Simulation summary

Ba2ZnTeO6 (Fm-3m) by HSE06 hybrid DFT -> E$_{f}$ -2.03 eV per atom